Simulation summary

formula; symmetry; functional; effective mass of electrons [m₀]
triclinic KZn(HPO4)(H2PO4)·H2O; P-1; r²SCAN; 0.54
monoclinic Br6 Pb4 S1; Cm; r2SCAN+rVV10; 0.37
BaZnO2; Pnma; r²SCAN; 0.45
monoclinic C13H9Cu2IN4; P21/m; r2SCAN+rVV10; 1.90